Within HSE06, Si on Hf's site next to W on Hf's site in monoclinic HfO2 [P21/c] (charge -2, spin 1, about C1 symmetry, nucleus: O with 1 Si at 1.67 Å and 2 Hf at 2.11 to 2.19 Å, 4.43 Å from the atom with the most spin) (remark: may be spin-contaminated) is found to have an isotropic ¹⁷O HFCC of 31.8 MHz, a ¹⁷O dipolar hyperfine coupling T (A∥ = a_iso + 2T) of 4.41 MHz, a ¹⁷O nuclear quadrupole coupling e²Qq/h of -3.31 MHz, an asymmetry parameter η of 0.62, a spin-up minus spin-down electron count in the atom's Voronoi cell of -0.053 electrons and a s-projected spin magnetization within the atom's PAW sphere of -0.007 electrons.

A Mo atom occupying an Al lattice site in alpha-Al2O3 [R-3c] (charge -1, spin 1, about C3 symmetry, nucleus: O with 3 Al at 1.80 to 1.93 Å and 1 Mo at 2.10 Å, 2.1 Å from the atom with the most spin, mean of 3 alike) was studied in HSE06, where its isotropic ¹⁷O HFCC equals 0.09 MHz, its ¹⁷O dipolar hyperfine coupling T (A∥ = a_iso + 2T) equals 1.69 MHz, its ¹⁷O nuclear quadrupole coupling e²Qq/h equals 2.46 MHz, its asymmetry parameter η equals 0.47, its spin-up minus spin-down electron count in the atom's Voronoi cell equals 0.065 electrons and its net p-electron spin within the atom's projector augmented-wave sphere equals 0.015 electrons.